LAK on r2SCAN geometries gives a Ga atom (with a share of the trapped electrons; neighbours O at 1.84, 1.91 and 1.91 Å; nearest metal In at 2.67 Å; 1.42 Å from the defect) at an O vacancy (charge 0; the missing O was bonded to 1 In, 1 Ga and 1 Zn; nearest metals In at 1.4 Å, Ga at 1.4 Å, Zn at 2.6 Å, Zn at 3.4 Å and Zn at 3.5 Å) in low-density amorphous structure of InGaZnO4 at 5.24 grams per cubic centimetre (remark: such values missed their lab check; a learned potential made the glass) a ⁷¹Ga NMR quadrupolar coupling parameter C_Q of -17.5 MHz and an EFG asymmetry parameter η of 0.69.